Relaxed structures from a DFT study of atomic H adsorbed on Ni/Si-terminated NiSi(111) precovered with 13.0 O per nm²

They can include metastable forms and reference structures, such as a clean host or a free molecule. Learned potentials proposed many of the starting structures, and made any amorphous part.

A slab (HNi42O15Si48), relaxed in rev-vdW-DF2 with the first 51 atoms held:
106
Lattice="12.2077 0 0 -3.6401 9.4845 0 0 0 22.5" pbc="T T F"
Si 10.925 0.632 6
Si 5.643 3.794 6
Si 0.36 6.955 6
Ni 10.224 2.833 6.214
Ni 4.942 5.995 6.214
Ni -0.341 9.156 6.214
Si 5.426 0.475 6.349
Si 0.144 3.637 6.349
Si 7.069 6.798 6.349
Si 1.746 1.488 6.425
Si 8.671 4.65 6.425
Si 3.389 7.811 6.425
Ni 3.874 2.291 6.56
Ni -1.409 5.453 6.56
Ni 5.516 8.614 6.56
Si 8.455 1.331 6.774
Si 3.172 4.492 6.774
Si -2.11 7.654 6.774
Ni 6.365 2.25 7.511
Ni 1.083 5.412 7.511
Ni 8.008 8.573 7.511
Ni -0.119 1.743 7.78
Ni 6.806 4.905 7.78
Ni 1.523 8.066 7.78
Si 9.998 2.662 8.517
Si 4.716 5.824 8.517
Si -0.567 8.985 8.517
Ni 2.372 1.702 8.731
Ni 9.297 4.863 8.731
Ni 4.015 8.025 8.731
Si 6.102 0.357 8.942
Si 4.499 2.505 8.866
Si 0.82 3.518 8.942
Si -0.783 5.667 8.866
Si 7.745 6.68 8.942
Si 6.142 8.828 8.866
Ni 8.229 1.16 9.077
Ni 2.947 4.321 9.077
Ni -2.336 7.483 9.077
Si 0.603 0.2 9.291
Si 7.528 3.361 9.291
Si 2.246 6.522 9.291
Ni 10.721 1.119 10.028
Ni 5.438 4.28 10.028
Ni 0.156 7.441 10.028
Ni 4.236 0.612 10.297
Ni -1.046 3.773 10.297
Ni 5.879 6.934 10.297
Si 2.147 1.531 11.033
Si 9.072 4.692 11.033
Si 3.789 7.854 11.033
Ni 6.708 0.583 11.189
Ni 1.426 3.756 11.155
Ni 8.351 6.891 11.184
Si 5.211 2.399 11.286
Si 6.824 8.746 11.307
Si -0.046 5.588 11.399
Si -1.733 7.651 11.385
Si 8.81 1.427 11.502
Si 3.508 4.544 11.499
Ni 7.327 3.219 11.588
Si -0.251 2.207 11.747
Ni 2.053 6.409 11.681
Ni -3.237 9.474 11.657
Si 6.615 5.373 11.854
Si 1.362 8.58 11.877
Ni 4.539 6.275 12.533
Ni -1.958 5.721 12.554
Ni 4.98 8.907 12.649
Ni -0.827 9.297 12.573
Ni 3.033 2.65 12.804
Ni 9.541 3.246 12.78
Ni 4.981 1.107 13.05
Ni 5.286 3.9 12.989
Ni -0.191 4.005 12.999
Ni 6.808 7.256 12.985
Ni 10.611 0.866 13.057
H 3.283 1.171 13.585
Si 2.049 6.498 13.995
Si 0.212 0.053 14.052
Si 7.812 3.876 14.11
Si -0.714 7.602 14.223
Si 8.516 6.749 14.333
Si 1.323 2.707 14.425
O -2.001 6.52 14.392
O 7.76 0.477 14.493
O 0.461 6.481 14.473
Si 2.551 9.443 14.526
Si 10.568 2.623 14.603
Si 4.238 4.746 14.843
Si 5.589 7.21 14.767
O 2.688 7.835 14.797
Ni 3.683 0.1 14.85
Si 9.36 0.425 14.926
O 2.658 5.221 14.865
O 1.078 1.136 14.956
Si 5.461 2.386 15.004
O 8.073 5.288 14.98
O -0.177 3.349 15.053
O 8.639 8.247 15.092
O 6.999 2.966 15.232
O 5.049 5.962 15.658
O 5.445 0.85 15.813
O 9.829 1.752 15.835
O 4.396 3.379 15.798
O 5.766 8.494 15.792

A slab (HNi42O15Si48), relaxed in rev-vdW-DF2 with the first 51 atoms held:
106
Lattice="12.2077 0 0 -3.6401 9.4845 0 0 0 22.5" pbc="T T F"
Si 10.925 0.632 6
Si 5.643 3.794 6
Si 0.36 6.955 6
Ni 10.224 2.833 6.214
Ni 4.942 5.995 6.214
Ni -0.341 9.156 6.214
Si 5.426 0.475 6.349
Si 0.144 3.637 6.349
Si 7.069 6.798 6.349
Si 1.746 1.488 6.425
Si 8.671 4.65 6.425
Si 3.389 7.811 6.425
Ni 3.874 2.291 6.56
Ni -1.409 5.453 6.56
Ni 5.516 8.614 6.56
Si 8.455 1.331 6.774
Si 3.172 4.492 6.774
Si -2.11 7.654 6.774
Ni 6.365 2.25 7.511
Ni 1.083 5.412 7.511
Ni 8.008 8.573 7.511
Ni -0.119 1.743 7.78
Ni 6.806 4.905 7.78
Ni 1.523 8.066 7.78
Si 9.998 2.662 8.517
Si 4.716 5.824 8.517
Si -0.567 8.985 8.517
Ni 2.372 1.702 8.731
Ni 9.297 4.863 8.731
Ni 4.015 8.025 8.731
Si 6.102 0.357 8.942
Si 4.499 2.505 8.866
Si 0.82 3.518 8.942
Si -0.783 5.667 8.866
Si 7.745 6.68 8.942
Si 6.142 8.828 8.866
Ni 8.229 1.16 9.077
Ni 2.947 4.321 9.077
Ni -2.336 7.483 9.077
Si 0.603 0.2 9.291
Si 7.528 3.361 9.291
Si 2.246 6.522 9.291
Ni 10.721 1.119 10.028
Ni 5.438 4.28 10.028
Ni 0.156 7.441 10.028
Ni 4.236 0.612 10.297
Ni -1.046 3.773 10.297
Ni 5.879 6.934 10.297
Si 2.147 1.531 11.033
Si 9.072 4.692 11.033
Si 3.789 7.854 11.033
Ni 1.429 3.709 11.16
Ni 8.386 6.922 11.308
Si 6.831 8.719 11.273
Si -0.027 5.474 11.364
Si 8.846 1.368 11.543
Si 5.193 2.283 11.534
Ni 7.33 3.135 11.517
Si 3.546 4.553 11.461
Si -1.668 7.689 11.469
Ni 6.665 0.511 11.579
Ni 2.07 6.351 11.558
Ni -3.215 9.48 11.558
Si -0.266 2.213 11.833
Si 1.238 8.628 11.838
Si 6.713 5.43 11.864
Ni 9.897 3.136 12.461
Ni 4.549 6.377 12.539
Ni 2.787 0.055 12.621
Ni 3.24 2.629 12.659
Ni -1.953 5.682 12.686
Ni 5.089 8.837 12.653
Ni 5.321 4.053 12.943
Ni 0.142 7.053 12.994
Ni 0.049 4.135 13.29
Ni 7.382 8.909 13.406
Si 8.614 7.007 13.739
Si 2.249 6.766 13.82
Ni 11.293 1.865 13.914
Si 0.909 0.044 13.959
Si 6.399 0.251 13.956
Ni 7.205 5.366 14.186
Si 4.249 5.166 14.501
Si 5.785 7.283 14.475
Si 3.598 1 14.577
O 5.231 1.192 14.634
O 2.602 8.188 14.578
O 7.756 0.78 14.684
O 7.815 3.652 14.747
Si 9.356 0.456 14.769
Si 9.386 3.352 14.755
O -2.422 7.974 14.827
Si 1.266 2.887 14.933
O 2.663 5.515 14.865
Si -0.657 7.718 14.958
O 0.689 1.272 15.106
O 2.9 2.468 15.124
H 8.19 6.11 15.126
Si -0.433 4.871 15.394
O 9.85 1.872 15.499
O 5.167 6.081 15.545
O 5.951 8.532 15.628
O -0.307 9.192 15.636
O 10.22 4.43 15.699
O -0.367 6.441 15.97
O 0.67 3.846 16.16

A slab (HNi42O15Si48), relaxed in rev-vdW-DF2 with the first 51 atoms held:
106
Lattice="12.2077 0 0 -3.6401 9.4845 0 0 0 22.5" pbc="T T F"
Si 10.925 0.632 6
Si 5.643 3.794 6
Si 0.36 6.955 6
Ni 10.224 2.833 6.214
Ni 4.942 5.995 6.214
Ni -0.341 9.156 6.214
Si 5.426 0.475 6.349
Si 0.144 3.637 6.349
Si 7.069 6.798 6.349
Si 1.746 1.488 6.425
Si 8.671 4.65 6.425
Si 3.389 7.811 6.425
Ni 3.874 2.291 6.56
Ni -1.409 5.453 6.56
Ni 5.516 8.614 6.56
Si 8.455 1.331 6.774
Si 3.172 4.492 6.774
Si -2.11 7.654 6.774
Ni 6.365 2.25 7.511
Ni 1.083 5.412 7.511
Ni 8.008 8.573 7.511
Ni -0.119 1.743 7.78
Ni 6.806 4.905 7.78
Ni 1.523 8.066 7.78
Si 9.998 2.662 8.517
Si 4.716 5.824 8.517
Si -0.567 8.985 8.517
Ni 2.372 1.702 8.731
Ni 9.297 4.863 8.731
Ni 4.015 8.025 8.731
Si 6.102 0.357 8.942
Si 4.499 2.505 8.866
Si 0.82 3.518 8.942
Si -0.783 5.667 8.866
Si 7.745 6.68 8.942
Si 6.142 8.828 8.866
Ni 8.229 1.16 9.077
Ni 2.947 4.321 9.077
Ni -2.336 7.483 9.077
Si 0.603 0.2 9.291
Si 7.528 3.361 9.291
Si 2.246 6.522 9.291
Ni 10.721 1.119 10.028
Ni 5.438 4.28 10.028
Ni 0.156 7.441 10.028
Ni 4.236 0.612 10.297
Ni -1.046 3.773 10.297
Ni 5.879 6.934 10.297
Si 2.147 1.531 11.033
Si 9.072 4.692 11.033
Si 3.789 7.854 11.033
Ni 6.707 0.578 11.065
Ni 8.405 6.838 11.067
Ni 1.387 3.693 11.336
Si 6.985 8.62 11.339
Si 5.372 2.363 11.351
Si -1.677 7.654 11.363
Si 8.747 1.43 11.487
Si 3.514 4.496 11.454
Ni 1.974 6.325 11.451
Si -0.198 5.476 11.645
Si -0.282 2.176 11.693
Ni -3.163 9.434 11.653
Ni 7.439 3.26 11.776
Si 1.405 8.546 11.956
Si 6.626 5.932 12.325
Ni 9.983 3.209 12.468
Ni 4.325 6.243 12.515
Ni -0.704 9.425 12.479
Ni 3.516 2.46 12.673
Ni 5.411 4.103 12.768
Ni -2.245 5.894 12.786
Ni 10.472 0.809 12.908
Ni 5.628 8.149 13.021
Ni 3.441 8.947 13.096
Ni -0.101 7.223 13.284
Ni 7.939 7.518 13.426
H 3.756 0.917 13.476
Ni 1.255 5.255 13.452
Si 1.697 3.168 13.64
Si -2.26 8.371 13.826
Si 11.268 2.306 14.322
Si 7.191 3.25 14.326
Si 8.648 0.483 14.43
Si 1.981 8.051 14.442
O 0.704 2.193 14.54
O 8.191 2.011 14.836
Si 4.212 3 14.832
Si -1.401 5.128 14.772
O 0.085 5.83 14.799
Si 3.974 5.922 14.751
Si 3.353 0.3 15.042
O 5.81 2.761 15.113
O 7.684 4.622 15.103
Si 8.348 6.126 15.222
O 2.569 6.723 15.196
O 10.84 3.543 15.297
Si 6.322 7.763 15.315
O -1.739 9.065 15.285
O 3.741 4.44 15.465
O 1.006 8.885 15.488
O 5.151 6.657 15.614
O 3.473 1.777 15.713
O 5.759 9.271 15.762
O 9.843 5.899 15.867
O 7.552 7.16 16.253

A slab (HNi42O15Si48), relaxed in rev-vdW-DF2 with the first 51 atoms held:
106
Lattice="12.2077 0 0 -3.6401 9.4845 0 0 0 22.5" pbc="T T F"
Si 10.925 0.632 6
Si 5.643 3.794 6
Si 0.36 6.955 6
Ni 10.224 2.833 6.214
Ni 4.942 5.995 6.214
Ni -0.341 9.156 6.214
Si 5.426 0.475 6.349
Si 0.144 3.637 6.349
Si 7.069 6.798 6.349
Si 1.746 1.488 6.425
Si 8.671 4.65 6.425
Si 3.389 7.811 6.425
Ni 3.874 2.291 6.56
Ni -1.409 5.453 6.56
Ni 5.516 8.614 6.56
Si 8.455 1.331 6.774
Si 3.172 4.492 6.774
Si -2.11 7.654 6.774
Ni 6.365 2.25 7.511
Ni 1.083 5.412 7.511
Ni 8.008 8.573 7.511
Ni -0.119 1.743 7.78
Ni 6.806 4.905 7.78
Ni 1.523 8.066 7.78
Si 9.998 2.662 8.517
Si 4.716 5.824 8.517
Si -0.567 8.985 8.517
Ni 2.372 1.702 8.731
Ni 9.297 4.863 8.731
Ni 4.015 8.025 8.731
Si 6.102 0.357 8.942
Si 4.499 2.505 8.866
Si 0.82 3.518 8.942
Si -0.783 5.667 8.866
Si 7.745 6.68 8.942
Si 6.142 8.828 8.866
Ni 8.229 1.16 9.077
Ni 2.947 4.321 9.077
Ni -2.336 7.483 9.077
Si 0.603 0.2 9.291
Si 7.528 3.361 9.291
Si 2.246 6.522 9.291
Ni 10.721 1.119 10.028
Ni 5.438 4.28 10.028
Ni 0.156 7.441 10.028
Ni 4.236 0.612 10.297
Ni -1.046 3.773 10.297
Ni 5.879 6.934 10.297
Si 2.147 1.531 11.033
Si 9.072 4.692 11.033
Si 3.789 7.854 11.033
Ni 6.748 0.563 11.242
Si 5.277 2.383 11.249
Ni 1.381 3.701 11.343
Ni 8.382 6.872 11.301
Si 6.925 8.692 11.4
Ni 0.451 0 11.507
Si 8.878 1.295 11.536
Ni 7.382 3.149 11.508
Si 3.587 4.526 11.452
Si -0.118 5.459 11.454
Ni 2.06 6.263 11.506
Si -1.715 7.696 11.5
Si 1.395 8.628 11.831
Si -0.436 2.131 11.885
Si 6.625 5.44 11.89
Ni 9.738 3.143 12.495
Ni 2.791 0.001 12.579
Ni 4.47 6.331 12.618
Ni 5.09 8.744 12.647
Ni 3.134 2.643 12.806
Ni -1.981 5.763 12.843
Ni 0.167 7.127 12.94
Ni 4.839 1.135 12.987
Ni 5.311 3.947 12.971
Si 1.586 3.943 13.63
Ni 7.556 8.995 13.553
Si 2.44 6.748 13.687
Si 8.184 5.96 13.794
Ni 11.023 1.777 14.123
O 6.71 2.885 14.105
Ni 1.83 8.728 14.131
Si 8.426 3.18 14.399
Si 9.29 0.346 14.534
O 7.257 7.143 14.539
O 0.268 3.732 14.568
Si -1.27 4.404 14.605
O 2.442 5.233 14.585
Si 5.55 7.212 14.599
Si 1.739 0.2 14.653
Si 6.423 1.284 14.652
Si 4.193 4.789 14.744
Si -1.199 6.919 14.664
O 0.157 0.541 14.763
O 8.06 4.736 14.902
O 8.136 1.472 15.149
Si 3.936 2.013 15.125
H 2.633 7.77 15.073
O 10.003 3.173 15.279
O -1.773 8.211 15.438
O 2.603 1.218 15.636
O 4.931 6.003 15.577
O 5.363 8.573 15.575
O -1.079 5.649 15.714
O 3.931 3.541 15.769
O 5.328 1.423 15.891

A slab (Ni42O15Si48), relaxed in rev-vdW-DF2 with the first 51 atoms held:
105
Lattice="12.2077 0 0 -3.6401 9.4845 0 0 0 22.5" pbc="T T F"
Si 10.925 0.632 6
Si 5.643 3.794 6
Si 0.36 6.955 6
Ni 10.224 2.833 6.214
Ni 4.942 5.995 6.214
Ni -0.341 9.156 6.214
Si 5.426 0.475 6.349
Si 0.144 3.637 6.349
Si 7.069 6.798 6.349
Si 1.746 1.488 6.425
Si 8.671 4.65 6.425
Si 3.389 7.811 6.425
Ni 3.874 2.291 6.56
Ni -1.409 5.453 6.56
Ni 5.516 8.614 6.56
Si 8.455 1.331 6.774
Si 3.172 4.492 6.774
Si -2.11 7.654 6.774
Ni 6.365 2.25 7.511
Ni 1.083 5.412 7.511
Ni 8.008 8.573 7.511
Ni -0.119 1.743 7.78
Ni 6.806 4.905 7.78
Ni 1.523 8.066 7.78
Si 9.998 2.662 8.517
Si 4.716 5.824 8.517
Si -0.567 8.985 8.517
Ni 2.372 1.702 8.731
Ni 9.297 4.863 8.731
Ni 4.015 8.025 8.731
Si 6.102 0.357 8.942
Si 4.499 2.505 8.866
Si 0.82 3.518 8.942
Si -0.783 5.667 8.866
Si 7.745 6.68 8.942
Si 6.142 8.828 8.866
Ni 8.229 1.16 9.077
Ni 2.947 4.321 9.077
Ni -2.336 7.483 9.077
Si 0.603 0.2 9.291
Si 7.528 3.361 9.291
Si 2.246 6.522 9.291
Ni 10.721 1.119 10.028
Ni 5.438 4.28 10.028
Ni 0.156 7.441 10.028
Ni 4.236 0.612 10.297
Ni -1.046 3.773 10.297
Ni 5.879 6.934 10.297
Si 2.147 1.531 11.033
Si 9.072 4.692 11.033
Si 3.789 7.854 11.033
Ni 1.419 3.715 11.162
Ni 8.393 6.934 11.254
Si 6.834 8.716 11.278
Si -0.059 5.48 11.378
Si 5.187 2.278 11.531
Ni 7.329 3.142 11.525
Si 3.533 4.559 11.458
Si -1.672 7.687 11.479
Ni 6.669 0.516 11.572
Si 8.857 1.383 11.554
Ni 2.061 6.35 11.564
Ni -3.21 9.482 11.559
Si -0.27 2.224 11.848
Si 1.242 8.623 11.836
Si 6.724 5.447 11.863
Ni 9.902 3.158 12.486
Ni 4.567 6.391 12.541
Ni 2.8 0.055 12.623
Ni 3.223 2.626 12.659
Ni -1.994 5.707 12.703
Ni 5.094 8.847 12.655
Ni 5.287 4.057 12.906
Ni 0.15 7.051 13.012
Ni 0.079 4.175 13.312
Ni 7.388 8.998 13.397
Si 8.547 7.043 13.719
Si 2.293 6.775 13.82
Si 6.422 0.267 13.947
Ni 11.313 1.92 13.943
Si 0.926 0.061 13.968
Ni 7.253 5.31 14.072
Si 4.315 5.217 14.512
Si 5.91 7.291 14.489
Si 3.62 1.013 14.569
O 5.253 1.206 14.624
O 2.616 8.209 14.569
O 7.782 0.808 14.665
Si 9.381 0.485 14.793
Si 9.436 3.396 14.808
O -2.433 7.989 14.834
Si 1.302 2.918 14.937
O 7.873 3.744 14.862
O 2.726 5.546 14.882
Si -0.669 7.741 14.963
O 0.717 1.305 15.106
O 2.937 2.491 15.101
Si -0.373 4.905 15.422
O 9.864 1.898 15.537
O 5.246 6.106 15.554
O 5.974 8.558 15.639
O -0.3 9.216 15.632
O 10.294 4.45 15.751
O -0.325 6.482 15.98
O 0.743 3.883 16.175
